- tetragonal EuGd₄N₅ [I4/mmm]: r2SCAN E_f -1.64 eV atom⁻¹
- orthorhombic LaMnAl₄ [Pmma]: r2SCAN E_f -0.37 eV atom⁻¹